First-principles data

At the r2SCAN level, Y6Rh5Ir (Cmmm) shows a D(EF) of 0.38 per eV per atom. At the r²SCAN+rVV10 level, YAtBr2 (C2/m) shows a CBM effective mass of 0.89 m_e. According to r²SCAN shifted to the HSE06 gap, KNaPtF6 (P312) has a n(0) of 1.48, a high-frequency relative permittivity of 2.19, a 589 nm refractive index of 1.49, a zero-frequency electronic birefringence Δn(0) of 0.015, an optical anisotropy Δn (589 nm) of 0.016 and a reciprocal dispersive power of 52. According to r2SCAN, Hf2TiBi2 (Cmc21) has a 6p orbital population per Bi atom (occupied states) of 3.6 and a DOS-weighted average of E − EF over occupied Bi 6p states of -3.47 eV. At the r2SCAN level, MgCo6GaC2 (Fm-3m) (remark: metallic, and in good metals electrons carry most of the heat) shows a bulk modulus divided by modulus of rigidity of 2.09, a longitudinal acoustic velocity of 6.73 km s⁻¹, a shear sound velocity of 3.64 km s⁻¹, a Debye-averaged speed of sound of 4.06 km s⁻¹, a Debye temperature of 552 K and a minimum lattice thermal conductivity κ_min of 1.6 W m-1 K-1. According to r²SCAN+rVV10 shifted to the HSE06 gap, Cs2TcBrCl5 (I4mm) has an ordinary refractive index at 589 nm of 1.94 and a refractive index n in the crystallographic c direction at λ = 589 nm of 2.00. At the r2SCAN level, Rh2TiSb (I4/mmm) shows a D(EF) of 0.50 per eV per atom. According to GW (G0W0 from r²SCAN), CdGa4As4S (R3m) has a calculated minimum direct energy gap of 1.33 eV, a renormalisation factor Z at the valence-band maximum of 0.77, a quasiparticle renormalization factor Z at the CBM of 0.78, a calculated Eg^SOC of 1.22 eV and a calculated spin-orbit-corrected direct band-gap energy of 1.22 eV. According to r2SCAN, Mg2Hf3Zr2 (Cmmm) has a 5d orbital population per Hf atom (occupied states) of 3.0, a DOS-weighted average of E − EF over occupied Hf 5d states of -1.58 eV, a 4d orbital population per Zr atom (occupied states) of 3.3 and a DOS-weighted average of E − EF over occupied Zr 4d states of -1.38 eV. According to r2SCAN, Ru-99 Moessbauer spectrometry of Y4RuIr3 (I4/mmm) has an isomer shift at Ru nuclei with respect to a metallic Ru absorber of -0.27 mm/s and a Ru quadrupole coupling constant of 0.05 mm/s. At the r2SCAN level, TiRh6Al (P4/mmm) shows an E_f of -0.59 eV/atom. At the r2SCAN level, La2Ga3Si (Pmm2) shows a nearest-neighbour bond length d(Ga–Si) of 2.42 Å, a shortest Ga–Ga bond length of 2.43 Å, a nearest-neighbour bond length d(La–Ga) of 3.30 Å and a nearest-neighbour bond length d(La–Si) of 3.30 Å.